gas-phase reaction MoO2Br2 + Si(OOH)(OSiH3)3 → MoO(OOSi(OSiH3)3)(OH)Br2, second reactant: a molecular model of a hydroperoxide; surface modeled: silica
functional: ωB97X-D3(BJ)
Hirshfeld charge of Mo in the first reactant: 0.83 e
bond distance d(H–O) (reactant 2, reacting bond): 0.97 Å
MBO(H–O) for the reacting bond in the second reactant: 0.96

α-cristobalite SiO2(101) surface with 4.9 single silanol groups per nm², O atom (in Cl3H2HfO3Ti; bonded to Ti and Hf) of the adsorbed product of the step Hf-O-H* + TiCl4 → Hf-O-TiCl3* + HCl (earlier: HfCl4 binds at O-H and loses Cl as HCl, then H2O replaces the grafted group's Cl with OH, releasing HCl (three times)), surface coverage 0.61 nm⁻²
functional: HSE06 ΔSCF on r²SCAN+rVV10 geometries
remark: its lab check passed, but had no case like this; the product may have lower forms
BE(O 1s) relative to E_vac of the surface prior to adsorption (single-line experimental calibration): 536.58 eV
binding energy offset of the oxygen 1s photoemission peak from the substrate's own peak: -1.37 eV

intermediate of the gas-phase reaction Ru(C2H5)Cp(CO)2 + B(OH)(OSiH3)2 → Ru(OB(OSiH3)2)Cp(CO)2 + C2H6, singlet, whose only reacting bonds are the old Ru-C and the new H-C; second reactant: a molecular model of boron's hydroxyl; surface modeled: silica
functional: ωB97X-D3(BJ)
Ru-C bond length (bond that breaks during the reaction): 2.56 Å
ruthenium-carbon bond order from Mayer analysis for the bond that the reaction breaks: 0.34
H-O bond length (bond that breaks during the reaction): 2.04 Å
hydrogen-oxygen bond order from Mayer analysis for the bond that the reaction breaks: 0.05
r_Ru–O (bond formed during the reaction): 3.00 Å
MBO(Ru–O) for the bond formed during the reaction: 0.03

gaseous NHF⁻, triplet, in loosely held pieces, anion of: fluorohydridonitrogen
functional: B2GP-PLYP-D3(BJ)//ωB97X-D3(BJ)
electronic energy difference (singlet minus triplet): 0.47 eV

Si–N bond cleavage by F⁻ in the silicon nitride cluster model Si(NH2)2F-NHSiH3 in aqueous solution, 2 additional explicit water molecules, 1 M etchant, associative mechanism
functional: r²SCAN-D4/SMD//B3LYP-D4
remark: this method missed its lab check
Gibbs free energy of the reactant complex relative to the separated reactants at 25 °C: 17.8 kJ/mol
Gibbs energy of activation for TS1 measured from the separated reactants (Si-O formation and H transfer, 25 °C): 68.8 kJ/mol
relative free energy ΔG of the adduct IM1 at 25 °C (separated reactants taken as zero): 32.4 kJ/mol
free energy at 25 °C of the second activated complex (2 hydrogen transfers) relative to the sum of the individual reactant free energies: 33.7 kJ/mol
Gibbs free energy of the second intermediate (adduct) relative to the separated reactants at 25 °C: -18.6 kJ/mol
G(TS3, Si-F forming) − G(separated reactants) at 25 °C: 50.5 kJ/mol

TiI4/purge/SiHCl3/purge/H2/purge thermal ALD cycle for TiSi2 on C54-TiSi2(111) (Si-terminated), doses: 10 Pa for 2 s then 100 Pa for 10 s then 100 Pa for 10 s, with 5 s purges
functional: a mean-field microkinetic model on r²SCAN+rVV10//rev-vdW-DF2 (worse than guessing on published processes)
remark: this model missed its lab check; saturation is unsure, as dense layers rebuild the surface; etching; that may be false, as this functional puts deposition too far uphill; the amount may depend on the film's assumed reach
net Si deposition per ALD cycle at 400 °C: -10 atoms/nm²
net Ti deposition per ALD cycle at 400 °C: -5.0 atoms/nm²

the gas-phase reaction InH3(NCMe) → InH3 + MeCN, NCMe: acetonitrile
functional: ωB97M(2)//PBE0-D3(BJ)
remark: this method missed its lab check
bond strength as the dissociation enthalpy at T = 298 K: 52.8 kJ/mol

amorphous Al2O3 with 7.2 OH per nm², reaction C3H7O* + H* → iPrOH at a full inhibitor layer of isopropanol (bound by iPrOH + OH* → C3H7O* + H2O; 3.6 per nm²), 1.11 nm² cell
functional: rev-vdW-DF2//r²SCAN+rVV10
remark: r2SCAN+rVV10 missed its lab check on layers' densities and losses; one patch of a glass that a learned potential made; the slab has a lower form
Ea: 0.77 eV
energy change of reaction, with the products still adsorbed: 0.34 eV
reaction energy ΔE, products fully separated: 1.35 eV
desorption energy of the gaseous by-product: 1.01 eV

amorphous mixed oxide of indium, gallium and zinc in the atomic proportions 1:1:4, In atom (neighbours O at 2.10, 2.11, 2.12, 2.16 and 2.20 Å; nearest metal Zn at 3.03 Å; 5.16 Å from the defect) at an O vacancy (charge +1; the missing O was bonded to 1 In, 1 Ga and 2 Zn; nearest metals Ga at 1.8 Å, Zn at 2.0 Å, In at 2.5 Å, Zn at 2.6 Å and Ga at 3.2 Å)
functional: HSE06 on r²SCAN geometries
remark: a learned potential made the glass; this form is never the stable one in HSE06
s-channel spin population in the atom's projector augmented-wave sphere: 0.001 electrons
p-orbital spin population in the atom's PAW sphere: 0.001 electrons
local d spin magnetization in the PAW sphere: 0.000 electrons

aqueous [Hf(C2H2O3)(OH)2(H2O)3], pentagonal bipyramidal, singlet, ligand bound by 1 alcohol O and 1 carboxyl O; ligand, in any protonation state: glycolate
functional: ωB97M-V/SMD//B3LYP-D4 with 12 explicit outer waters
total IAO charge on the outer water molecules: -0.06 e

M-phase (P21/c) HfO2 (100) film with 6 layers of metal ions and vacuum on both sides, 27 Å² surface cell, 1 H2O added to each of the top and bottom faces
functional: r²SCAN+rVV10
remark: not checked against measurements; sensitive to the arrangement of H; the k-mesh can miss a band edge
Eea relative to the bulk conduction-band edge (mean of both sides): 2.38 eV

the gas-phase dissociative ionization e⁻ + WBr2 → WBr + Br⁺ + 2 e⁻
functional: ωB97M-V//ωB97X-D3(BJ)
remark: not checked against measurements
thermochemical reaction threshold ΔE(0 K): 15.56 eV

gas-phase reaction AlF2Cl → AlFCl + F
functional: a collision-limit estimate on CCSD(T)//PBE0-D3(BJ)
remark: not checked against measurements
log₁₀ of the upper-bound high-pressure-limit rate coefficient in s⁻¹ at 200 °C: -53.9
log₁₀ of the upper-bound high-pressure-limit rate coefficient in s⁻¹ at 300 °C: -41.4
log₁₀ of the upper-bound high-pressure-limit rate coefficient in s⁻¹ at 400 °C: -32.7

Pt impurity at the Σ9 (114)[1-10] symmetric tilt grain boundary in body-centered cubic Mo, solute coverage of one atom per 0.84 nm²
functional: r2SCAN meta-GGA
remark: not checked against measurements
solute energy at the fracture surface, left in place after cleavage, relative to substitutional solution in bulk Mo (negative = segregates): -1.73 eV

titanium-doped HfO2 in the polar Pca2_1 phase, Ti on 18.8% of cation sites, fully relaxed, one Hf26Ti6O64 special quasirandom structure (SQS), single-domain, x_1 along the long axis and x_3 along P, with P referenced to fluorite
functional: r2SCAN meta-GGA
remark: not checked against measurements; uncertain, as one strain is very soft
piezoelectric coefficient d31: -45.9 pm/V
piezoelectric coefficient d32: -3.7 pm/V
piezoelectric coefficient d15: -27.2 pm/V
piezoelectric coefficient d24: 6.7 pm/V

amorphous Si3N4 surface with 4.3 NH2 nm⁻² and 4.3 NH nm⁻², Si2Cl6 adsorbed, 1.16 nm² surface unit cell
functional: ωB97M-V//r²SCAN+rVV10
remark: not checked against measurements; includes a surface proton's move; one patch of a glass that a learned potential made; the slab has a lower form
adsorption energy of the intact molecule, negative when bound: -1.38 eV

amorphous mixed oxide of indium, gallium and zinc in the atomic proportions 1:1:2, Zn atom (bonded to 4 O at 1.93 to 2.04 Å), undefected host, quenched structure no. 2
functional: r2SCAN meta-GGA
remark: such values missed their lab check; a learned potential made the glass
electric quadrupole interaction constant C_Q(⁶⁷Zn): 22.0 MHz
quadrupolar asymmetry parameter ηQ: 0.47

Al3Ti (I4/mmm), isolated 0.23 nm thick (112) slab, D022 structure, 1 atomic layer, 300 K, current along [11-1]
functional: PBEsol on rescaled r²SCAN geometries
remark: not checked against measurements
Sharvin conductance per unit width: 2.63 G₀/nm
Sharvin conductance per unit cross section GSh/A: 0.894 ×10¹⁵ S/m²
conductance per unit cross section relative to bulk in the ballistic limit: 1.74
relative conductivity σ/σ_bulk (constant-τ approximation, same τ for both): 1.85
majority-spin fraction of the ballistic conductance: 70 %

La-Ta co-doped m-HfO2 (P21/c), 6.25 cat% La and 6.25 cat% Ta, σ = 0, single SQS configuration, Hf28La2Ta2O64
functional: r2SCAN meta-GGA
remark: not checked against measurements
shortest lattice parameter of the pseudocubic cell: 5.151 Å
length of the middle pseudocubic axis: 5.208 Å
maximum pseudocubic lattice parameter: 5.331 Å

the gas-phase dissociation InH(OMe)2 → InH(OMe) + OCH3
functional: ωB97M-V//ωB97X-D3(BJ)
remark: not checked against measurements
dissociation energy at 0 K: 3.09 eV

CFCl⁺ formation from gaseous CFClI⁺ by neutral loss of I
functional: ωB97M-V//ωB97X-D3(BJ)
remark: not checked against measurements
energy of dissociation at 0 K: 3.39 eV

ScAl (Pm-3m), V_Sc–Cl complex
functional: RPBE on rescaled r²SCAN geometries
remark: not checked against measurements
base-10 logarithm of the number of vacancies per host atom needed to bind half of the chlorine atoms at 100 °C: -16.2
base-10 logarithm of the number of vacancies per host atom needed to bind half of the chlorine atoms at 400 °C: -9.6
base-10 logarithm of the number of vacancies per host atom needed to bind half of the chlorine atoms at 800 °C: -6.6

H-covered Si(111) (one H on each first-layer Si) after incorporating 0.9 HCl units per nm² of surface, recoil ejection of SiCl from the surface, 1.15 nm² cell, 0 K, initial velocity along the outward normal given to the whole SiCl unit, which is anchored by 3 Si-Si bonds and whose Si sits 2.24 Å below the top atom
functional: r2SCAN meta-GGA
remark: this method missed its lab check on differences between elements' cohesive energies
unrelaxed removal energy of neutral SiCl (all atoms fixed): 6.30 eV

Al vacancy on the La-terminated (331) surface of C15 Al2La, non-reconstructed surface, lowest-γ termination
functional: RPBE + transition-state theory with r²SCAN vibrations
remark: the same calculation in r2SCAN missed its lab check on pure metals' adatoms; this ideal face wouldn't be stable in equilibrium
log10[Dd (cm²/s)] along [-110] at T = 300 °C: -10.1
base-10 logarithm of the surface mass-transport coefficient δD in cm³ s⁻¹ in the [-110] direction at 100 °C, stoichiometric material: -29.2
base-10 logarithm of the surface mass-transport coefficient δD in cm³ s⁻¹ in the [-110] direction at 300 °C, stoichiometric material: -22.3
base-10 logarithm of the surface mass-transport coefficient δD in cm³ s⁻¹ in the [-110] direction at 400 °C, stoichiometric material: -20.3